First-principles data

AsCu5Ni6 [No. 71]
functional: DFT-r2SCAN
formation energy: -0.02 eV/atom

CrNa2Pa2Se6 [No. 2]
functional: r2SCAN+rVV10
formation energy: -1.37 eV/atom

C15Re5Tb12 [No. 189]
functional: DFT-r2SCAN
formation energy: -0.52 eV/atom

Cs4F10Hg3 [No. 139]
functional: DFT-r2SCAN
formation energy: -2.29 eV/atom

CdAl2I8 [C2/m]
functional: r2SCAN+rVV10
formation energy: -0.73 eV/atom

B4Mg10O20SnTi [No. 12]
functional: DFT-r2SCAN
formation energy: -2.88 eV/atom

Br6KPaRb [No. 163]
functional: r2SCAN+rVV10
formation energy: -1.84 eV/atom

C24H12I4N2 [No. 2]
functional: r2SCAN+rVV10
formation energy: 0.21 eV/atom

AlCaNY2 [No. 123]
functional: DFT-r2SCAN
formation energy: -0.96 eV/atom

AcISi [No. 164]
functional: r2SCAN+rVV10
formation energy: -1.21 eV/atom

Sc3SiN [Pm-3m]
functional: DFT-r2SCAN
formation energy: -1.23 eV/atom

Ca2PdIn [P4/mmm]
functional: DFT-r2SCAN
formation energy: -0.60 eV/atom

Ag3Au4In [No. 139]
functional: DFT-r2SCAN
formation energy: -0.11 eV/atom

Ca3Se4Y [No. 65]
functional: r2SCAN+rVV10
formation energy: -2.25 eV/atom

BFeMgO4 [No. 62]
functional: r2SCAN+U
formation energy: -2.48 eV/atom

AgF5Se [No. 62]
functional: r2SCAN+rVV10
formation energy: -1.65 eV/atom